Relaxed structures from a DFT study of SiHSiH adsorbed on Ir(100)

They can include metastable forms and reference structures, such as a clean host or a free molecule. Learned potentials proposed many of the starting structures, and made any amorphous part.

A slab (H2Ir80Si2), relaxed in rev-vdW-DF2 with the first 48 atoms held:
84
Lattice="10.9144 0 0 0 10.9144 0 0 0 25" pbc="T T F"
Ir 0 0 6
Ir 2.729 0 6
Ir 5.457 0 6
Ir 8.186 0 6
Ir 0 2.729 6
Ir 2.729 2.729 6
Ir 5.457 2.729 6
Ir 8.186 2.729 6
Ir 0 5.457 6
Ir 2.729 5.457 6
Ir 5.457 5.457 6
Ir 8.186 5.457 6
Ir 0 8.186 6
Ir 2.729 8.186 6
Ir 5.457 8.186 6
Ir 8.186 8.186 6
Ir 1.364 1.364 7.929
Ir 4.093 1.364 7.929
Ir 6.822 1.364 7.929
Ir 9.55 1.364 7.929
Ir 1.364 4.093 7.929
Ir 4.093 4.093 7.929
Ir 6.822 4.093 7.929
Ir 9.55 4.093 7.929
Ir 1.364 6.822 7.929
Ir 4.093 6.822 7.929
Ir 6.822 6.822 7.929
Ir 9.55 6.822 7.929
Ir 1.364 9.55 7.929
Ir 4.093 9.55 7.929
Ir 6.822 9.55 7.929
Ir 9.55 9.55 7.929
Ir 0 0 9.859
Ir 2.729 0 9.859
Ir 5.457 0 9.859
Ir 8.186 0 9.859
Ir 0 2.729 9.859
Ir 2.729 2.729 9.859
Ir 5.457 2.729 9.859
Ir 8.186 2.729 9.859
Ir 0 5.457 9.859
Ir 2.729 5.457 9.859
Ir 5.457 5.457 9.859
Ir 8.186 5.457 9.859
Ir 0 8.186 9.859
Ir 2.729 8.186 9.859
Ir 5.457 8.186 9.859
Ir 8.186 8.186 9.859
Ir 1.364 1.364 11.845
Ir 4.091 1.364 11.83
Ir 6.821 1.364 11.822
Ir 9.552 1.364 11.829
Ir 1.364 4.096 11.825
Ir 4.103 4.102 11.812
Ir 6.821 4.091 11.818
Ir 9.54 4.102 11.812
Ir 1.364 6.822 11.828
Ir 4.09 6.822 11.82
Ir 6.822 6.822 11.814
Ir 9.553 6.822 11.82
Ir 1.364 9.547 11.825
Ir 4.103 9.541 11.812
Ir 9.54 9.541 11.812
Ir 6.821 9.552 11.818
Ir 5.468 2.736 13.643
Ir 8.175 2.736 13.643
Ir 2.732 5.459 13.643
Ir 5.46 5.461 13.64
Ir 8.183 5.461 13.64
Ir 10.911 5.459 13.643
Ir 2.732 8.184 13.643
Ir 5.46 8.182 13.64
Ir 8.183 8.182 13.64
Ir 10.911 8.184 13.643
Ir 5.468 10.907 13.643
Ir 8.175 10.907 13.643
Ir 2.749 2.739 13.683
Ir 10.894 2.739 13.683
Ir 2.749 10.904 13.683
Ir 10.894 10.904 13.683
Si 0.195 1.364 15.629
Si 2.525 1.364 15.629
H 3.444 1.365 16.814
H 10.187 1.364 16.811

A slab (H2Ir80Si2), relaxed in rev-vdW-DF2 with the first 48 atoms held:
84
Lattice="10.9144 0 0 0 10.9144 0 0 0 25" pbc="T T F"
Ir 0 0 6
Ir 2.729 0 6
Ir 5.457 0 6
Ir 8.186 0 6
Ir 0 2.729 6
Ir 2.729 2.729 6
Ir 5.457 2.729 6
Ir 8.186 2.729 6
Ir 0 5.457 6
Ir 2.729 5.457 6
Ir 5.457 5.457 6
Ir 8.186 5.457 6
Ir 0 8.186 6
Ir 2.729 8.186 6
Ir 5.457 8.186 6
Ir 8.186 8.186 6
Ir 1.364 1.364 7.929
Ir 4.093 1.364 7.929
Ir 6.822 1.364 7.929
Ir 9.55 1.364 7.929
Ir 1.364 4.093 7.929
Ir 4.093 4.093 7.929
Ir 6.822 4.093 7.929
Ir 9.55 4.093 7.929
Ir 1.364 6.822 7.929
Ir 4.093 6.822 7.929
Ir 6.822 6.822 7.929
Ir 9.55 6.822 7.929
Ir 1.364 9.55 7.929
Ir 4.093 9.55 7.929
Ir 6.822 9.55 7.929
Ir 9.55 9.55 7.929
Ir 0 0 9.859
Ir 2.729 0 9.859
Ir 5.457 0 9.859
Ir 8.186 0 9.859
Ir 0 2.729 9.859
Ir 2.729 2.729 9.859
Ir 5.457 2.729 9.859
Ir 8.186 2.729 9.859
Ir 0 5.457 9.859
Ir 2.729 5.457 9.859
Ir 5.457 5.457 9.859
Ir 8.186 5.457 9.859
Ir 0 8.186 9.859
Ir 2.729 8.186 9.859
Ir 5.457 8.186 9.859
Ir 8.186 8.186 9.859
Ir 1.368 1.364 11.825
Ir 4.093 1.364 11.829
Ir 6.818 1.364 11.825
Ir 9.55 1.364 11.845
Ir 1.373 4.103 11.812
Ir 4.093 4.09 11.82
Ir 6.812 4.103 11.812
Ir 9.55 4.091 11.83
Ir 1.363 6.822 11.819
Ir 4.093 6.822 11.814
Ir 6.823 6.822 11.819
Ir 9.55 6.822 11.822
Ir 1.374 9.54 11.812
Ir 6.812 9.54 11.812
Ir 4.093 9.553 11.82
Ir 9.55 9.552 11.83
Ir 2.731 2.732 13.643
Ir 5.455 2.732 13.643
Ir 0.008 5.468 13.643
Ir 2.732 5.46 13.64
Ir 5.453 5.46 13.64
Ir 8.178 5.468 13.642
Ir 0.008 8.175 13.643
Ir 2.732 8.183 13.64
Ir 5.453 8.183 13.64
Ir 8.178 8.175 13.643
Ir 2.73 10.911 13.643
Ir 5.456 10.911 13.643
Ir 0.01 2.749 13.683
Ir 8.175 2.748 13.683
Ir 0.01 10.894 13.683
Ir 8.176 10.894 13.683
Si 9.55 0.201 15.629
Si 9.55 2.532 15.629
H 9.548 3.454 16.811
H 9.548 10.194 16.812

A slab (H2Ir80Si2), relaxed in rev-vdW-DF2 with the first 48 atoms held:
84
Lattice="10.9144 0 0 0 10.9144 0 0 0 25" pbc="T T F"
Ir 0 0 6
Ir 2.729 0 6
Ir 5.457 0 6
Ir 8.186 0 6
Ir 0 2.729 6
Ir 2.729 2.729 6
Ir 5.457 2.729 6
Ir 8.186 2.729 6
Ir 0 5.457 6
Ir 2.729 5.457 6
Ir 5.457 5.457 6
Ir 8.186 5.457 6
Ir 0 8.186 6
Ir 2.729 8.186 6
Ir 5.457 8.186 6
Ir 8.186 8.186 6
Ir 1.364 1.364 7.929
Ir 4.093 1.364 7.929
Ir 6.822 1.364 7.929
Ir 9.55 1.364 7.929
Ir 1.364 4.093 7.929
Ir 4.093 4.093 7.929
Ir 6.822 4.093 7.929
Ir 9.55 4.093 7.929
Ir 1.364 6.822 7.929
Ir 4.093 6.822 7.929
Ir 6.822 6.822 7.929
Ir 9.55 6.822 7.929
Ir 1.364 9.55 7.929
Ir 4.093 9.55 7.929
Ir 6.822 9.55 7.929
Ir 9.55 9.55 7.929
Ir 0 0 9.859
Ir 2.729 0 9.859
Ir 5.457 0 9.859
Ir 8.186 0 9.859
Ir 0 2.729 9.859
Ir 2.729 2.729 9.859
Ir 5.457 2.729 9.859
Ir 8.186 2.729 9.859
Ir 0 5.457 9.859
Ir 2.729 5.457 9.859
Ir 5.457 5.457 9.859
Ir 8.186 5.457 9.859
Ir 0 8.186 9.859
Ir 2.729 8.186 9.859
Ir 5.457 8.186 9.859
Ir 8.186 8.186 9.859
Ir 1.364 1.367 11.812
Ir 4.083 1.353 11.804
Ir 6.822 1.366 11.824
Ir 9.56 1.353 11.803
Ir 1.364 4.097 11.823
Ir 4.09 4.089 11.818
Ir 6.822 4.098 11.827
Ir 9.553 4.088 11.818
Ir 1.364 6.817 11.823
Ir 4.09 6.826 11.818
Ir 6.822 6.816 11.827
Ir 9.553 6.826 11.818
Ir 1.364 9.547 11.813
Ir 6.822 9.549 11.824
Ir 4.083 9.561 11.803
Ir 9.56 9.561 11.803
Ir 0.004 0 13.637
Ir 2.725 0 13.637
Ir 5.446 0 13.636
Ir 8.197 0 13.636
Ir 0.007 2.721 13.636
Ir 2.722 2.721 13.636
Ir 0.007 5.457 13.642
Ir 2.721 5.457 13.642
Ir 0.007 8.193 13.637
Ir 2.722 8.193 13.637
Ir 5.435 2.703 13.673
Ir 8.208 2.703 13.673
Ir 5.435 8.212 13.673
Ir 8.208 8.212 13.673
Ir 5.431 5.457 13.76
Ir 8.212 5.457 13.76
Si 6.822 3.979 15.169
Si 6.822 6.936 15.169
H 6.821 4.008 16.663
H 6.822 6.906 16.663
